| Compound | Space group | Case | Theory | Remark | Result |
|---|---|---|---|---|---|
| OH-terminated amorphous SiO2 (4.1 OH nm⁻²) | - | band of the Si-O stretch of O bonded to Hf and Si (mixed with the antisymmetric Hf-O stretch of O bonded to Hf and Si; the 2nd highest in wavenumber of 3 such; one mode per cell) at the reacting site after the step O-H* + (O)2HfCl2* → (O)3HfCl* + HCl (earlier: HfCl4 binds at O-H and loses Cl as HCl, then the grafted group loses Cl as HCl to another O-H), 1.5 nm² per periodic cell | r2SCAN+rVV10 | not checked against measurements; one small patch, and a learned potential made the glass; the product may have lower forms | infrared intensity (per cell, field normal to the surface) 5.9 km/mol |
| dissociative electron ionisation of an isolated BH2(NH3) molecule into BH2⁺, neutral NH3 and 2 outgoing electrons | - | - | r2SCAN-D4//ωB97X-D3(BJ) | not checked against measurements | thermochemical threshold energy at 0 K 9.96 eV |
| octafluorocyclobutane adsorbed on hydroxylated monoclinic HfO2(-111), with 2.3 terminal OH and 2.3 bridging OH per nm² | - | intact molecule, surface coverage 0.76 nm^-2 | HSE06-D3//r2SCAN+rVV10 | not checked against measurements | adsorption energy (negative if bound) -0.46 eV |
| non-polar orthorhombic HfO2 (space group Pbcn) co-doped with 6.25 cat.% La and 3.12 cat.% Mo | - | fully relaxed Hf29La2MoO64 supercell, one special quasi-random structure | r2SCAN+rVV10 | not checked against measurements | energy relative to the polar Pca21 phase 53.3 meV per formula unit |
| amorphous indium gallium zinc oxide with an atomic ratio of In:Ga:Zn = 2:1:1 | - | Zn atom (neighbours O at 1.94, 2.04 and 2.06 Å; H at 1.65 Å; nearest metal Zn at 2.82 Å; 1.65 Å from the defect) at an O vacancy holding one H (charge +1; as H on metal; the missing O was bonded to 2 In and 2 Zn; nearest metals Zn at 1.8 Å, Zn at 2.0 Å, In at 2.3 Å, In at 2.6 Å and Ga at 3.4 Å) | DFT-r2SCAN | not checked against measurements; a learned potential made the glass; without the cell's charged background, about 0.2 eV higher per unit of positive charge; with the core hole its sign may differ | initial-state Zn 1s binding-energy shift (relative to its element's mean in the defect-free film) 1.20 eV; initial-state Zn 1s binding-energy shift (relative to the same atom without the defect) 0.74 eV |
| polar orthorhombic ZrO2 (space group 29) with cation-site Gd at 6.25% and compensating O vacancies on 1.56% of the O sublattice | - | uniform switching with polar-spacer interchange, (001) film, ε_biax = -2%, one quasirandom Zr30Gd2O63 cell | DFT-PBEsol | not checked against measurements | switching barrier 23.9 meV per formula unit; energy of the reversed state relative to the start, with the dopants left in place 13.9 meV per formula unit; spontaneous polarization (half the charge switched along c) 52.7 μC/cm² |
| amorphous indium gallium zinc oxide with an atomic ratio of In:Ga:Zn = 10:1:1 | - | In atom (neighbours O at 2.10, 2.11, 2.12, 2.20, 2.30 and 2.39 Å; nearest metal In at 3.15 Å; 5.21 Å from the defect) at an O vacancy (charge +1; the missing O was bonded to 3 In; nearest metals In at 1.7 Å, In at 2.1 Å, In at 2.7 Å, In at 3.0 Å and In at 3.5 Å) | HSE06 on r2SCAN geometries | a learned potential made the glass; the structure isn't a minimum in HSE06; this form is never the stable one in HSE06 | net s spin on the atom (in its PAW sphere) 0.002 electrons; net p spin on the atom (in its PAW sphere) 0.002 electrons; net d spin on the atom (in its PAW sphere) 0.001 electrons |
| diamond cubic silicon | Fd-3m, #227 | complex formed by an antimony substitutional and a nitrogen interstitial, charge +1, spin 1/2, about Cs symmetry, nucleus: Sb with 4 Si at 2.57 to 2.67 Å, part of the defect, 3.32 Å from the atom with the most spin | r2SCAN on HSE06 geometries | sensitive to the k-mesh | quadrupole coupling eQVzz/h of ¹²¹Sb -126 MHz; net spin on the atom (in its Voronoi cell) 0.035 electrons |
| gas-phase reaction [AgCl]2 → 2 AgCl | - | - | a collision-limit estimate on CCSD(T)//PBE0-D3(BJ) | not checked against measurements | log10 of an upper bound on the high-pressure rate constant in s⁻¹ (200 °C) -3.1; log10 of an upper bound on the high-pressure rate constant in s⁻¹ (300 °C) 0.3; log10 of an upper bound on the high-pressure rate constant in s⁻¹ (400 °C) 2.7 |
| amorphous Al2O3 with an areal fluorine density of 7.2 atoms/nm² | - | etch step *AlF2 + HCl(g) → *AlF2-Cl + H (on 1 O) (HCl splitting its H-Cl bond), starting bonds around the site's Al atom, in Å: r(Al–F) = 1.65 and 1.72, r(Al–O) = 1.79 and 1.82, lateral cell area 1.11 nm² | RPBE//r2SCAN+rVV10 | not checked against measurements; one patch of a glass that a learned potential made; one site of one small amorphous model; the surface is metastable, as it has a lower form | activation barrier (from the adsorbed state) 1.08 eV; transition-state energy (relative to the separated reactants) 0.81 eV; reverse barrier 0.26 eV |
| pristine (010) facet of Pnma NiSi (smallest lattice constant b) | - | surface Si atom (bonded to 4 Ni, and to S of the adsorbate; level with the adsorbate-free surface's top heavy atom) beside reacted EtSH (split into C2H5S (on Si) and H (on Si)), adsorbed at an areal density of 0.89/nm² | r2SCAN ΔSCF on r2SCAN+rVV10 geometries | its lab check passed, but had no case like this; the thin slab distorts; the surface is metastable, as it has a lower form; other products may be lower | core-level Si 2p3/2 binding energy (from the Fermi level, calibrated to one measured line) 99.45 eV; core-level Si 2p3/2 binding-energy shift (relative to the substrate's own line) -0.11 eV; initial-state part of the Si 2p3/2 shift (relative to the substrate's own line) 0.00 eV; final-state (screening) part of the Si 2p3/2 shift (relative to the substrate's own line) -0.11 eV |
| wurtzite-type Al0.75Sc0.25N with gallium substituted on 16.7% of the cation sites | - | (0001)-oriented film at -1% biaxial strain, single Al28Sc12Ga8N48 special quasirandom structure, monodomain | DFT-r2SCAN | not checked against measurements | piezoelectric constant e33 1.66 C/m²; piezoelectric constant e31 -0.68 C/m²; piezoelectric constant e15 -0.33 C/m²; piezoelectric constant e31,f of a clamped film -1.42 C/m² |
| 1,3-dimethylimidazol-2-ylidene adsorbed on bare Ru(0001) | - | intact molecule, surface coverage 0.99 nm^-2 | vdW-DF2 | the same calculation in r2SCAN+rVV10 missed its lab check | adsorption energy (negative if bound) -1.09 eV |
| amorphous indium gallium zinc oxide with an atomic ratio of In:Ga:Zn = 1:1:2 | - | hydroxyl's H at interstitial H (charge +1) | LAK on r2SCAN geometries | such values missed their lab check, which had only other elements; a learned potential made the glass; some sites include a lasting rearrangement of the glass | size of the quadrupole coupling C_Q of ²H (mean over 23 sites) 0.244 MHz; size of the quadrupole coupling C_Q of ²H (lowest of 23 sites) 0.151 MHz; size of the quadrupole coupling C_Q of ²H (highest of 23 sites) 0.308 MHz; scatter (1σ) of the size of the quadrupole coupling C_Q of ²H (over 23 sites) 0.046 MHz; size of the quadrupole coupling C_Q of ²H (mean over the 4 sites where its O is bonded to 1 Ga and 1 Zn) 0.242 MHz; size of the quadrupole coupling C_Q of ²H (mean over the 5 sites where its O is bonded to 2 In and 1 Zn) 0.245 MHz |
| amorphous In-Zn oxide (In:Zn = 1:1) | - | In atom (bonded to 6 O; 3.75 Å from the defect) at interstitial H (charge +1; as a hydroxyl; nearest metals In at 2.3 Å, Zn at 2.5 Å, In at 2.6 Å, In at 2.6 Å and In at 2.9 Å) | DFT-r2SCAN | such values missed their lab check, which had only other elements; a learned potential made the glass | quadrupole coupling C_Q of ¹¹⁵In 127 MHz; field-gradient asymmetry η 0.46 |
| bare Mo(110) versus amorphous Si3N4 with 4.3 NH2 and 4.3 NH per nm² | - | initial uptake of tetrakis(dimethylamido)molybdenum after the inhibitor (dimethylamino)trimethylsilane (100 Pa; a layer with a one-molecule gap in each cell wherever it stays), precursor at 10 Pa | transition-state theory on optB88-vdW//r2SCAN+rVV10 (no better than guessing on published processes) | r2SCAN+rVV10 missed its lab check on sticking probabilities; first steps on ideal surfaces, not a film's selectivity; one patch of a glass that a learned potential made; the reference surface relaxed to a lower form; the slab has a lower form; this approach missed its lab check on selectivity; uptake on Mo(110) may be too high | log10 of the uptake rate on Mo(110) over that on Si3N4 (150 °C) 3.6; log10 of the uptake rate on Mo(110) over that on Si3N4 (250 °C) 4.2; log10 of the uptake rate on Mo(110) over that on Si3N4 (350 °C) 4.6 |
| rock-salt titanium carbide | - | hydrogen interstitial, in the most stable geometry along its diffusion pathway | DFT-PBEsol | a doubtful electronic state; not checked against measurements | relaxation volume 2.5 Å³ |
| gas-phase reaction TiCl3(acac) → TiCl2(acac) + Cl | - | acac: acetylacetonato | a collision-limit estimate on CCSD(T)//PBE0-D3(BJ) | not checked against measurements | log10 of an upper bound on the high-pressure rate constant in s⁻¹ (200 °C) -16.0; log10 of an upper bound on the high-pressure rate constant in s⁻¹ (300 °C) -10.3; log10 of an upper bound on the high-pressure rate constant in s⁻¹ (400 °C) -6.3 |
| exchange reaction AlCl3(g) + SiH2I2(g) → AlCl2I(g) + SiH2ClI(g) | - | - | PW6B95-D3(BJ)//ωB97X-D3(BJ) | not checked against measurements | activation enthalpy at 298 K (from separated reactants, singlet path) 24.4 kJ/mol |
| an interstitial O2 molecule in amorphous In-Ga-Zn oxide (In:Ga:Zn = 3:1:2) | - | at a site beside a void where it rests at charge 0 as a triplet O2 molecule, with O bonded to Zn at 2.48 Å, and O bonded to In at 2.46 Å | DFT-HSE06 | a learned potential made the glass; not checked against measurements, and a related check on crystals missed; one site in one model | transition level below conduction band (0/-2) 0.69 eV; transition level below conduction band (0/-1) 0.81 eV; transition level below conduction band (-1/-2) 0.57 eV |
| Si3Ge (P-4m2) with As on 6.25% of the Ge sites (7.5×10²⁰ cm⁻³) | - | ordered alloy, periodic array of neutral dopants, at the undoped r2SCAN lattice, no spin-orbit coupling | DFT-r2SCAN | not checked against measurements | band velocity relative to the undoped band's (corrected for the array's band folding, at the Fermi surface) 0.99; spectral weight kept by the unfolded band (at the Fermi surface) 94 %; share of the band on As (at the Fermi surface) 4.4 %; share of the band on the replaced atom before doping (at the Fermi surface) 1.7 % |
| wet-etch reaction in which aqueous F⁻ breaks the Si-Si bond of silicon modeled as a Si(SiH3)2F-SiH3 cluster | - | 3 additional explicit water molecules, 1 M etchant, associative mechanism | ωB97M-V/SMD//B3LYP-D4 | this method missed its lab check | Gibbs energy of the reactant complex relative to the separated reactants (25 °C) 26.8 kJ/mol; Gibbs energy of the first intermediate relative to the separated reactants (adduct, 25 °C) 4.6 kJ/mol; Gibbs energy of the second intermediate relative to the separated reactants (with the bond broken and a new group on the center, 25 °C) 60.3 kJ/mol; Gibbs energy of the third transition state relative to the separated reactants (Si-O forms and H transfer, 25 °C) 71.6 kJ/mol; Gibbs energy of the product complex relative to the separated reactants (25 °C) -90.1 kJ/mol |
| freestanding (100)-oriented brookite (Pbca) TiO2 film 6 cation layers thick | - | 1 oxygen per 28 Å² of each face exchanged for 2 fluorine apiece, indices for lattice parameters 9.2, 5.4 and 5.1 Å | one-shot HSE06 on r2SCAN+rVV10 orbitals and geometries | not checked against measurements | surface energy (mean of both faces, relative to the crystal and free HF and H2O at 0 K) 0.07 J/m2; energy change from the bare film (per O replaced by 2 F, taking up HF and giving off H2O, negative if favorable) -1.565 eV; change in ionisation energy from the bare film (from the bulk band edge, mean of both faces) 0.70 eV |
| gas-phase silyl group transfer between MoF5 and Si2H6 producing Mo(SiH3)F4 and SiH3F | - | - | ωB97M-V//ωB97X-D3(BJ) | - | Eckart tunneling factor at the highest transition state (100 °C) 1; Eckart tunneling factor at the highest transition state (200 °C) 1; Eckart tunneling factor at the highest transition state (300 °C) 1; Eckart tunneling factor at the highest transition state (400 °C) 1 |
| amorphous In-Ga-O with In:Ga = 1:5 | - | O vacancy holding one H (charge 0; as H on metal; the missing O was bonded to 1 In and 2 Ga; nearest metals Ga at 1.8 Å, Ga at 2.0 Å, In at 2.1 Å, Ga at 3.6 Å and Ga at 3.6 Å) | LAK on r2SCAN geometries | not checked against measurements; a learned potential made the glass; it may ionize in a larger cell; this form is never the stable one in HSE06 | standard deviation of the whole ESR pattern from In, Ga and H hyperfine splittings 165.2 mT; standard deviation of the whole ESR pattern from In, Ga and H hyperfine splittings (without the nucleus that adds most) 22.4 mT; participation ratio of the spin (as a share of a cell of about 180 atoms) 0.022 |
| uncovered (111) face of CoSi2 with a terminal silicon–cobalt–silicon trilayer | - | N atom (bonded to 2 C and Ti) of intact adsorbed Ti(NMe2)4, adsorbed at an areal density of 0.91/nm² | r2SCAN ΔSCF on r2SCAN+rVV10 geometries | not checked against measurements; the hole is probably overscreened in this small cell | core-level N 1s binding-energy shift (relative to N bonded to 2 C and Ti in gaseous Ti(NMe2)4, after adding the adsorbate-free surface's work function) 0.45 eV; final-state (screening) part of the N 1s shift (relative to N bonded to 2 C and Ti in gaseous Ti(NMe2)4, after adding the adsorbate-free surface's work function) -1.90 eV |
| β-silicon nitride | - | rhenium-for-silicon substitution, M_tot = 0 μ_B at q = -3, M_tot = 1 μ_B at q = -4 | DFT-r2SCAN | one charge is never the lowest (negative U); an unsure charge correction; such values missed their lab check | emission width at 0 K (hole capture at charge -4) 0.47 eV |
| surface formed by adsorbing HCl on bare MgO(100) at an areal density of 8.5 nm⁻² | - | 1.41 nm² slab cell | r2SCAN+rVV10 | a rebuilt layer, which a real surface needn't reach; from a provisional projection | mean ICOHP of the intact back bonds to O before the modification (surface Mg bonded to 1 Cl of the added atoms) -1.37 eV; mean ICOHP of the intact back bonds to O after the modification (surface Mg bonded to 1 Cl of the added atoms) -1.29 eV |
| initially bare wurtzite ZnO(10-10), after replacing 1.5 O per nm² by 2 F each | - | 1.34 nm² cell | HSE06//r2SCAN+rVV10 | - | highest occupied level of the slab (relative to vacuum) -7.18 eV; lowest unoccupied level of the slab (relative to vacuum) -4.62 eV |
| gas-phase dissociative ionization e⁻ + Si(GeH3)(OMe)3 → Si(OMe)3⁺ + GeH3 + 2 e⁻ | - | - | PBE0-D3(BJ)//ωB97X-D3(BJ) | not checked against measurements | thermochemical threshold energy at 0 K 9.39 eV |
| interstitial H in amorphous In-Ga oxide (In:Ga = 2:1) | - | charge +1, as a hydroxyl whose O is bonded to In at 2.15 Å, In at 2.20 Å, In at 2.25 Å, with the next O 1.98 Å from H | DFT-r2SCAN | a learned potential made the glass; this method's wavenumbers just missed their lab check | harmonic O-H stretch wavenumber 3336 cm-1; O-H bond length 0.986 Å; Bader charge of H 0.61 e |
| OSG network (SiCOH) of composition Si30C10O55H30 with a third as many CH3 groups as silicon atoms | - | one NH3 molecule, static, min.-energy site, 1 cell, d(center–nearest atom) = 2.28 Å in pristine glass, min. contact d(N···Si) = 2.06 Å | r2SCAN+rVV10 | the glass is a bond-switching model | harmonic wavenumber of the guest with the glass held still (highest mode) 3540 cm-1; harmonic wavenumber of the guest with the glass held still (2nd highest mode) 3520 cm-1; harmonic wavenumber of the guest with the glass held still (3rd highest mode) 3410 cm-1; harmonic wavenumber of the guest with the glass held still (4th highest mode) 1640 cm-1; harmonic wavenumber of the guest with the glass held still (5th highest mode) 1620 cm-1; harmonic wavenumber of the guest with the glass held still (6th highest mode) 1270 cm-1 |